DFT results

Formula  Space group  Method  Result
Ca3Cu2Al9  Immm  r2SCAN meta-GGA  average Bader volume of Ca 13.9 Å³; average Bader volume of Cu 21.8 Å³; average Bader volume of Al 20.3 Å³
C<sub>8</sub>HCsN<sub>4</sub>O<sub>2</sub>  P-1, No. 2  r2SCAN+rVV10  average Bader volume of Cs 37.0 Å³; average Bader volume of C 8.3 Å³; average Bader volume of O 18.2 Å³; average Bader volume of N 19.8 Å³; average Bader volume of H 2.3 Å³
PdTeICl  P-1  r2SCAN+rVV10  average Bader volume of Pd 18.7 Å³; average Bader volume of Te 25.3 Å³; average Bader volume of I 36.1 Å³; average Bader volume of Cl 29.4 Å³
Y2Pd4Zn3  Cmce  r2SCAN meta-GGA  average Bader volume of Y 15.3 Å³; average Bader volume of Pd 21.3 Å³; average Bader volume of Zn 14.0 Å³
Pt<sub>2</sub>CuSn  P4/mmm, No. 123  r2SCAN meta-GGA  average Bader volume of Pt 18.4 Å³; average Bader volume of Cu 11.1 Å³; average Bader volume of Sn 14.4 Å³
ZrIr<sub>7</sub>  Fm-3m, No. 225  r2SCAN meta-GGA  average Bader volume of Zr 10.6 Å³; average Bader volume of Ir 15.4 Å³
Ba<sub>3</sub>TeS<sub>2</sub>  P-3m1, No. 164  r2SCAN+rVV10  average Bader volume of Ba 28.5 Å³; average Bader volume of Te 51.9 Å³; average Bader volume of S 38.9 Å³
SrAu<sub>4</sub>In<sub>2</sub>Al  R-3m, No. 166  r2SCAN meta-GGA  average Bader volume of Sr 20.0 Å³; average Bader volume of Au 26.8 Å³; average Bader volume of In 20.8 Å³; average Bader volume of Al 7.6 Å³
Na<sub>2</sub>U<sub>2</sub>HfSe<sub>6</sub>  C2/m, No. 12  r2SCAN+rVV10  average Bader volume of Na 9.5 Å³; average Bader volume of U 22.1 Å³; average Bader volume of Hf 13.8 Å³; average Bader volume of Se 36.6 Å³
TlFeMo<sub>2</sub>O<sub>8</sub>  Pnma, No. 62  r2SCAN+U  average Bader volume of Tl 29.9 Å³; average Bader volume of Fe 7.5 Å³; average Bader volume of Mo 10.8 Å³; average Bader volume of O 16.0 Å³
Li<sub>3</sub>AlSb<sub>2</sub>  Ibam, No. 72  r2SCAN meta-GGA  average Bader volume of Li 4.2 Å³; average Bader volume of Al 10.5 Å³; average Bader volume of Sb 54.4 Å³
Mg<sub>4</sub>AgZn<sub>2</sub>  R-3m, No. 166  r2SCAN meta-GGA  average Bader volume of Mg 7.8 Å³; average Bader volume of Ag 30.3 Å³; average Bader volume of Zn 37.1 Å³